Simulation summary

When Fr2CdPbPo4 (space group C2) is calculated with r²SCAN+rVV10, the formation energy from the elements is -0.55 eV per atom.